First-principles data

Compound; Symmetry; System; Functional; Remark; ⁹¹Zr Fermi contact term A_iso [MHz]
monoclinic ZrO2; P21/c; C on O's site next to Si on Zr's site, charge -1, spin 1/2, on the O site with 4 Zr at a mean 2.21 Å, about C1 symmetry, nucleus: Zr with 6 O at 2.03 to 2.35 Å and 1 C at 2.35 Å, 2.35 Å from the atom with the most spin; HSE06; "this charge is never the stable one; the isotropic part is numerically unsure by about 3 MHz; the isotropic part lacks core polarization"; -10.3